First-principles data

HSE06 run on A-La2O3, Y-for-La substitution, most stable geometry for each charge state (remark: not checked against measurements) finished: relaxation volume (charge 0) = -7.0 Å³, slope of the formation energy with tensile biaxial strain in the (001) plane (charge 0) = 74 meV/%, slope of the formation energy with tensile strain under uniaxial stress along [100] (charge 0) = 13 meV/%
r2SCAN run on a-InGaZnO (In:Ga:Zn = 1:1:2), O atom (bonded to 2 In and 2 Zn; 3.44 Å from the defect) at an O vacancy holding one H (charge -1; as H on metal; the missing O was bonded to 2 In and 2 Zn; nearest metals In at 1.7 Å, Zn at 1.9 Å, Zn at 2.0 Å, Zn at 2.6 Å and Zn at 3.3 Å) (remark: not checked against measurements; a learned potential made the glass; it may ionize in a larger cell; metals trap two of the electrons, and in HSE06 such forms are almost never as stable as charge +1; includes a lasting rearrangement of the glass; without the cell's charged background, about 0.2 eV higher per unit of positive charge; with the core hole its sign may differ) finished: initial-state O 1s binding-energy shift (relative to its element's mean in the defect-free film) = 0.21 eV, initial-state O 1s binding-energy shift (relative to the same atom without the defect) = -0.18 eV
r2SCAN+rVV10 run on amorphous SiO2 with 4.1 Si-CH3 per nm², etch step (*O)2Si(CH3)2 + HF(g) → (*O)SiF(CH3)2 + *OH (HF breaking the Si-O back bond), at the Si that starts bonded to O at 1.64, O at 1.65, C at 1.84 and C at 1.85 Å, whose 1.65 Å bond breaks, 1.45 nm² cell (remark: may include the release of crowding strain; one patch of a glass that a learned potential made; one site of one small amorphous model) finished: change in the cell's outward dipole (with the products adsorbed, from the surface before the step) = -0.15 e Å
a mean-field microkinetic model on r2SCAN+rVV10//rev-vdW-DF2 (worse than guessing on published processes) run on thermal ALD of RuAl on Al-terminated RuAl(100) from Ru(tmm)(CO)3, then Al(CH3)3, then H2, doses: 10 Pa for 2 s then 100 Pa for 10 s then 100 Pa for 10 s, with 5 s purges, tmm: trimethylenemethane (remark: this model missed its lab check; growth from the precursor alone may be false; the model has no sink for the precursor's carbon, so any that stays limits growth; no growth of RuAl, with solid C favoured; that may be false, as this functional puts deposition too far uphill) finished: net Al growth per cycle (100 °C) = 0.00 atoms/nm², net Ru growth per cycle (100 °C) = 0.00 atoms/nm², net Al growth per cycle (200 °C) = 0.00 atoms/nm², net Ru growth per cycle (200 °C) = 0.00 atoms/nm²
PBEsol ΔSCF on r2SCAN geometries run on AlN, pair made of a Mg-for-Al substitution and an O-for-N substitution, charge 0, atom: Mg with 3 N at 2.00 to 2.03 Å and 1 O at 2.08 Å, part of the defect (remark: such values missed their lab check, which had only other elements; the frozen core may make Mg's shifts 10 to 20% too large) finished: core-level Mg 2p binding-energy shift (relative to Mg on Al's site at charge -1) = 1.13 eV
r2SCAN run on 180° wall with an (010) wall plane in the polar o-phase (Pca2_1) of ZrO2, with the tetragonal pattern reversed and the polar layers shifted by half a cell, strained across the polar axis by -3% along a and 0% along b (remark: not checked against measurements) finished: change in polarization across the wall (with oxygen staying in its cation tetrahedron) = 112.8 μC/cm²
r2SCAN run on TiC [Fm-3m], Ru-for-C substitution (remark: not checked against measurements) finished: solution energy (against bulk Ru and diamond) = 6.08 eV
HSE06 run on N on O's site in amorphous In-Zn oxide (In:Zn = 1:5), at an O site originally bonded to Zn at 2.02 Å, Zn at 2.04 Å, Zn at 2.05 Å, In at 2.30 Å, Fermi level at the conduction band minimum, against ½N2 and ½O2 (remark: a learned potential made the glass; not checked against measurements, and a related check on crystals missed; one site in one model) finished: formation energy (charge +1) = 4.88 eV, formation energy (charge -1) = 3.80 eV
r2SCAN-D4/SMD//B3LYP-D4 run on SiF3-NHSi(OH)3 + HF reaction in water (Si–N bond breaking, silicon nitride cluster model), extra explicit waters: 3, etchant: 1 M, mechanism: associative (remark: this method missed its lab check) finished: Gibbs energy of the reactant complex relative to the separated reactants (25 °C) = 15.3 kJ/mol, Gibbs energy of the first transition state relative to the separated reactants (Si-F forms and H transfer, 25 °C) = 20.6 kJ/mol, Gibbs energy of the first intermediate relative to the separated reactants (adduct, 25 °C) = -12.2 kJ/mol, Gibbs energy of the second transition state relative to the separated reactants (H transfer, 25 °C) = -6.1 kJ/mol, Gibbs energy of the second intermediate relative to the separated reactants (adduct, 25 °C) = -30.9 kJ/mol, Gibbs energy of the third transition state relative to the separated reactants (Si-O forms, 25 °C) = -21.9 kJ/mol
PW6B95-D3(BJ)//ωB97X-D3(BJ) run on reaction Ga(C2H5)3(g) + SiH4(g) → Ga(C2H5)2(SiH3)(g) + C2H6(g) (remark: not checked against measurements) finished: activation enthalpy at 298 K (from separated reactants, singlet path) = 124.5 kJ/mol
RPBE run on CaAl4 [I4/mmm], Al_Ca–V_Ca defect complex (remark: not checked against measurements) finished: binding energy (positive if they attract) (Ca vacancy and Al on Ca's site) = -0.02 eV
ωB97M-V without VV10//ωB97X-D3(BJ) run on gaseous MoBr2(CO)4, name: dibromotetracarbonylmolybdenum (remark: not checked against measurements) finished: mean static electronic polarizability = 22.5 Å³